[PBEsol] FeCoAu4 (space group Pm): density of states within about 0.4 eV of the Fermi level = 0.707 states/eV per atom, spin polarisation near the Fermi level = -57.04 %, largest spin moment on one atom = 2.999 μB
[r²SCAN+rVV10] CaZn (space group R-3m, No. 166), Li_Zn defect, 1/14 substitution: density of states within about 0.4 eV of the Fermi level = 0.722 states/eV per atom
[OFR2] CuGaSn₃O₈ (space group Cm, No. 8): density of states within about 0.4 eV of the Fermi level = 0.377 states/eV per atom
[LDA] CrCuAl (space group P4/nmm, No. 129), Al_Cu⁰ defect, 24 atoms/cell: density of states within about 0.4 eV of the Fermi level = 0.503 states/eV per atom
[GFN1-xTB (tight binding)] GeSi₈C₃ (space group Pmm2, No. 25), Ge_C⁰ defect (next to 1 C), 24 atoms/cell: density of states within about 0.4 eV of the Fermi level = 0.172 states/eV per atom
[HISS] Rh2Zn4GeSi (space group P-6m2), Au substituting for Rh (next to 3 Ge and 8 Zn), 1 in 8: density of states within about 0.4 eV of the Fermi level = 0.126 states/eV per atom
[HSE06+D3(BJ)] Hf₂NbS₃Te₃ (space group P3m1, No. 156), V_Te⁰ defect (site 3 of 3), 36 atoms/cell: density of states within about 0.4 eV of the Fermi level = 0.395 states/eV per atom
[r2SCAN] Sc₅O₂ (space group C2/c, No. 15), C_O defect, 25% C doping: density of states within about 0.4 eV of the Fermi level = 1.016 states/eV per atom
[WC] V₂Pd₃ (space group I4/mmm, No. 139), Pt_Pd defect (next to 4 Pd and 8 V), 1/15 substitution: density of states within about 0.4 eV of the Fermi level = 0.982 states/eV per atom
[LDA] Mg₃La₄Zn (space group P4/mmm, No. 123): density of states within about 0.4 eV of the Fermi level = 0.975 states/eV per atom
[r2SCAN] Ti₂GeWC₄ (space group Cm, No. 8): density of states within about 0.4 eV of the Fermi level = 0.304 states/eV per atom
[PBEsol] Sc₃Co₂Ni₇ (space group C2/m, No. 12): density of states within about 0.4 eV of the Fermi level = 1.034 states/eV per atom, spin polarisation near the Fermi level = -32.04 %, largest spin moment on one atom = 1.309 μB
[PBEsol] PtCu₆Zn (space group P4/mmm, No. 123), V_Pt⁰ defect, 32 atoms/cell: density of states within about 0.4 eV of the Fermi level = 0.326 states/eV per atom
[BEEF-vdW] HfZr₃C₂S₂ (space group P3m1, No. 156), Se_S defect (next to 3 Hf and 3 Zr), 1/8 substitution: density of states within about 0.4 eV of the Fermi level = 0.237 states/eV per atom
[r²SCAN+D3(BJ)] Hf₃ZrS₇Te (space group Pm, No. 6), Hᵢ⁰ defect, 24 atoms/cell: density of states within about 0.4 eV of the Fermi level = 0.226 states/eV per atom
[r²SCAN+D3(BJ)] Hf₂ZrSn₂Se₁₀ (space group P-1, No. 2), V_Sn⁰ defect, 30 atoms/cell: density of states within about 0.4 eV of the Fermi level = 0.404 states/eV per atom
[PBEsol] copper bismuth oxide (space group P4/ncc, No. 130), Sb_Bi defect, 1/8 substitution (remark: not the ground state; doubtful: the moment doesn't fit the electron count, so bands are partly filled on this k-mesh): density of states within about 0.4 eV of the Fermi level = 0.166 states/eV per atom, spin polarisation near the Fermi level = 44.96 %, net spin moment of the cell = 3.833 μB, largest spin moment on one atom = 0.538 μB
[LDA] Hf₄S₃Se₄Te (space group P3m1, No. 156), Zr_Hf defect (site 2 of 4), 25% Zr doping: density of states within about 0.4 eV of the Fermi level = 0.199 states/eV per atom
[r²SCAN+D3(BJ)-ATM] Nb₂CuC MAX phase, V_C⁰ defect, 32 atoms/cell: density of states within about 0.4 eV of the Fermi level = 0.629 states/eV per atom
[r2SCAN] Sr₃Pd₃GaSn₂ (space group Amm2, No. 38) (remark: doubtful): density of states within about 0.4 eV of the Fermi level = 0.419 states/eV per atom, energy of mixing from SrPdGa and SrPdSn in the P-62m structure = 3.322 meV/atom
[r2SCAN] α-Sr₂VO₄ (space group I4/mmm, No. 139), Cl_O defect (next to 1 V), 1/20 substitution: density of states within about 0.4 eV of the Fermi level = 0.207 states/eV per atom, spin polarisation near the Fermi level = 95.93 %, net spin moment of the cell = 6 μB, largest spin moment on one atom = 1.066 μB
[M06-SX] ZrTiMoCu (space group F-43m, No. 216): density of states within about 0.4 eV of the Fermi level = 0.532 states/eV per atom
[r²SCAN+SOC] Ba₆Ga₅N (space group R-3c, No. 167): density of states within about 0.4 eV of the Fermi level = 0.453 states/eV per atom
[HSE06] Ba₄SrIn₆ (space group P-6m2, No. 187), Ga_In defect (10-fold site), 1/18 substitution: density of states within about 0.4 eV of the Fermi level = 0.586 states/eV per atom
[r²SCAN+rVV10] C15 NbCr₂, Mg_Nb defect, 1/8 substitution: density of states within about 0.4 eV of the Fermi level = 0.777 states/eV per atom
[HSE06] SrRuIrGa₂ (space group I-4m2, No. 119), Ir_Ga⁰ defect, 25 atoms/cell: density of states within about 0.4 eV of the Fermi level = 0.458 states/eV per atom
[r²SCAN+SOC] B2 CoAl (space group Pm-3m): density of states within about 0.4 eV of the Fermi level = 0.462 states/eV per atom
[vdW-DF2] Au₂AgIn₂Sn (space group P-4m2, No. 115): density of states within about 0.4 eV of the Fermi level = 0.353 states/eV per atom
[r2SCAN] Ti₂AlC MAX phase, Si_C defect, 1/8 substitution: density of states within about 0.4 eV of the Fermi level = 0.401 states/eV per atom
[r²SCAN+SOC] MgLa₂Ni₄Ge₃ (space group P-4m2, No. 115), V_Ge⁰ defect (4-fold site), 30 atoms/cell: density of states within about 0.4 eV of the Fermi level = 0.740 states/eV per atom
[MS-PBEl] Mg₄RhAg (space group P4/mmm, No. 123), Zn_Ag defect, 1/4 substitution (remark: doubtful): density of states within about 0.4 eV of the Fermi level = 0.309 states/eV per atom
[BEEF-vdW] L10 NiPt, Ir_Pt defect, 1/16 substitution: density of states within about 0.4 eV of the Fermi level = 1.444 states/eV per atom, spin polarisation near the Fermi level = -30.91 %, net spin moment of the cell = 16.12 μB, largest spin moment on one atom = 0.685 μB